{"formula": "GSFE-curve midpoint (u/b = 0.5, b = 1/6[11-2]) on (111) in random fcc Cu0.75Ag0.25", "case": "local composition same as the bulk alloy (unsegregated)", "xc": "RPBE on r²SCAN geometries", "remark": "not checked against measurements", "GSFE [mJ/m²]": 106}
{"formula": "the midpoint of the slip by 1/6[11-2] on (111) in a random fcc Cu0.75Au0.25 alloy", "case": "without segregation", "xc": "RPBE on r²SCAN geometries", "remark": "not checked against measurements", "GSFE [mJ/m²]": 117}
{"formula": "GSFE-curve midpoint (u/b = 0.5, b = 1/6[11-2]) on (111) in random fcc Au0.917Ni0.083", "case": "local composition same as the bulk alloy (unsegregated)", "xc": "RPBE on r²SCAN geometries", "remark": "not checked against measurements", "GSFE [mJ/m²]": 75.2}
{"formula": "Cu", "sg": "Fm-3m", "case": "(111) fault at 50% of the 1/6[11-2] shear displacement, short supercell", "xc": "RPBE on r²SCAN geometries", "remark": "not checked against measurements", "generalized stacking fault energy [mJ/m²]": 151}